[mBJ] Ca2PI (R-3m, rhombohedral), -2.4% equibiaxial strain in (11-20), other strain components zero: harmonic average of the effective mass of holes over crystal directions = 0.863 m_0
[mBJ] ScAlN2 (P4/mmm, tetragonal): harmonic average of the effective mass of holes over crystal directions = 0.381 m_0